Computed values

r²SCAN run on MgRh2IrSnGe (space group Pnma, no. 62) finished: crystal density = 10.33 g cm⁻³, cohesive energy = 4.91 eV atom⁻¹, total DOS at the Fermi energy = 0.406 per eV per atom
r²SCAN run on Ca5Mg4N6 (space group C2/m, no. 12) finished: formation enthalpy = -0.9 eV atom⁻¹